DFT results

ZrFeSi in Pnma, No. 62 was studied in r²SCAN + spin-orbit coupling, where its orbital moment μL of Zr for b-axis magnetisation equals -0.020 μ_B, its orbital moment μL of Fe for b-axis magnetisation equals 0.072 μ_B, its Zr orbital magnetic moment (spin quantization axis along a) equals -0.018 μ_B and its Fe orbital magnetic moment (spin quantization axis along a) equals 0.068 μ_B.
MgTi₂Co₂ in P4/mbm, No. 127 was studied in r²SCAN + spin-orbit coupling, where its mL(Co) with spins along the c direction equals 0.033 μ_B and its m_orb(Co) for M ∥ [1 1̄ 0] equals 0.031 μ_B.
ZrTa₃Fe₈ in R3m, No. 160 was studied in r²SCAN + spin-orbit coupling, where its mL(Zr) with spins along the c direction equals -0.031 μ_B and its Zr orbital magnetic moment (spin quantization axis along a) equals -0.031 μ_B.
Sr₃Ca₅Mn₈O₂₄ in P4/mmm, No. 123 was studied in r²SCAN + spin-orbit coupling, where its mL(Mn) with spins along the c direction equals -0.015 μ_B and its Mn orbital magnetic moment (spin quantization axis along a) equals -0.015 μ_B.
Within r²SCAN + spin-orbit coupling, LaCoHf₂N₄ in Cmcm, No. 63 is found to have a Hf orbital magnetic moment (spin quantization axis along a) of -0.008 μ_B and an orbital moment μL of Hf for b-axis magnetisation of -0.009 μ_B.
LiSrMnCl₆ in C2, No. 5 was studied in r²SCAN + spin-orbit coupling, where its m_orb(Mn) for M ∥ [4 0 3̄] equals -0.008 μ_B and its orbital moment μL of Mn for b-axis magnetisation equals 0.004 μ_B.
Within r²SCAN + spin-orbit coupling, SrFeRhGe₂ in I4̄m2, No. 119 is found to have an orbital moment μL of Fe for spins parallel to [0.08 0 1] of 0.042 μ_B and an orbital moment μL of Fe for spins parallel to [1 0 −0.01] of 0.069 μ_B.
Fe2CoPt8 in C2/m was studied in r²SCAN + spin-orbit coupling, where its orbital moment μL of Fe for spins parallel to [0.37 0 1] equals 0.082 μ_B, its orbital moment μL of Co for spins parallel to [0.37 0 1] equals 0.051 μ_B, its orbital moment μL of Fe for b-axis magnetisation equals 0.070 μ_B and its orbital moment μL of Co for b-axis magnetisation equals 0.083 μ_B.